First-principles data

## Ti2Sn3 (Cmce)
the learned potential PET-MAD, at its own relaxed structure and not DFT's results
volume in a learned potential, at its own relaxed structure: 20.89 Å³ per atom
formation energy in a learned potential, at its own relaxed structures: -0.308 eV per atom
energy above rivals in a learned potential, at its own relaxed structures: -10 meV per atom

## AlHfVO6 (Pna2_1)
PET-MAD, harmonic, on a structure that the potential relaxed and DFT didn't results
lowest optical phonon at Γ (negative if imaginary) by a learned potential: 91 cm⁻¹
highest phonon at Γ without the LO shift by a learned potential: 916 cm⁻¹
lowest phonon among the waves that double the cell (negative if imaginary) by a learned potential: 58 cm⁻¹
most imaginary phonon (negative, or 0 if there is none) by a learned potential: 0 cm⁻¹
top of the phonon spectrum by a learned potential: 918 cm⁻¹
mean phonon frequency by a learned potential: 424 cm⁻¹

## In2Hf2(Se2)(P2Se6)Se4 (C2/m)
r2SCAN+rVV10 results
net moment: 0.00 μB/atom

## SnNb2SbO7F (P2_1)
HSE06 hybrid DFT results
energy of formation: -2.27 eV/atom

## Mn7Cu2Ga3(0 1 0) slab (Immm)
r2SCAN meta-GGA results
surface energy: 1.38 J/m2

## PtSn3O5 (P2/c)
r2SCAN+rVV10 results
net moment: 0.00 μB/atom

## V2NiH6 (Cm), spin polarisation off
r2SCAN meta-GGA results
volume: 6.1 Å³/atom

## Be2Al6O11 (P-1)
r2SCAN, at 300 K with vibrations results
volume at 300 K with vibrations by r2SCAN: 8.40 Å³ per atom

## Ga2TaO3 (P2_1/c)
r2SCAN meta-GGA results
volume: 13.8 Å³/atom

## SrHgSn (P6_3mc)
r2SCAN+rVV10 results
energy of formation: -0.67 eV/atom

## Cr2Mn2Ir3Pt (P-4m2)
r2SCAN meta-GGA results
largest atomic moment: 3.47 μB
magnetisation: 0.17 T
size of the spin polarisation at Fermi level: 24 %
lead of parallel spins over the best other order: -379 meV per magnetic atom

## La2CuFeO6 (P2_1/c)
r2SCAN+U results
largest atomic moment: 3.76 μB
magnetisation: 0.29 T
lead of parallel spins over the best other order: -221 meV per magnetic atom